Simulation summary

compound, case, method, remark, result
"otherwise clean Si(001)-2×1, with one Ge atom just under the site", "reaction Cl* + H* → HCl(g) (recombinative desorption) at neighbouring atoms of two dimers in one row (Si-Cl and Si-H), 2.36 nm² cell", HSE06-D3(BJ)//r²SCAN+rVV10, not checked against measurements, reaction energy (to the separated products) 2.68 eV
amorphous HfO2 with 6.7×10¹⁴ OH/cm², "reaction MoO2Cl2 → MoO2Cl* + Cl* at a full inhibitor layer of aniline (bound by aniline + OH* → C6H6N* + H2O; 4.2 per nm²), cell footprint 1.19 nm²", optB88-vdW//r²SCAN+rVV10, not checked against measurements; in the adsorbed product the ligand only bridges to the surface; one patch of a glass that a learned potential made, reaction energy (from the separated reactants to the adsorbed products) 0.32 eV
CHCH(C)O* → CHCHO* + C* on Rh(211), -, optB88-vdW//rev-vdW-DF2, not checked against measurements, reaction energy (each species adsorbed separately) -0.89 eV
"AlN(0001) with every outermost Al atom capped, 75% by NH2 and 25% by NH3", "reaction Ru(C6H6)(chd) → Ru(C6H6)* + chd (Ru(C6H6)(chd) = (benzene)(1,3-cyclohexadiene)ruthenium), cell footprint 1.00 nm²", HSE06-D3(BJ)//r²SCAN+rVV10, not checked against measurements; the polar slab has an unscreened field, reaction energy (from the separated reactants to the adsorbed products) 1.44 eV; reaction energy (from the separated reactants to the separated products) 2.13 eV; desorption energy of the gaseous product 0.69 eV